Simulation summary

trinickel aluminide (space group No. 221), random substitution of nickel by aluminum, 4% Ni-site defects, equivalent to 2.9 in every 100 lattice sites, spins initialized ferromagnetically / LDA on PBEsol geometries (remark: any ferromagnetism of this host is weak, and may not be real) / Fermi-level DOS per atom 1.0 states/(eV atom)